Simulation summary

Calculations on the reaction step from Al(CH3)3* and RhCl(PF3)2* to Al(CH3)3Cl* and Rh(PF3)2* on the Rh(111) facet with r2SCAN+rVV10//rev-vdW-DF2 (remark: this method puts whole depositions too far uphill; a pose with a barely broken bond is lower; the slab's lower magnetic state isn't used) yield a reaction energy (each species adsorbed separately) of 1.58 eV.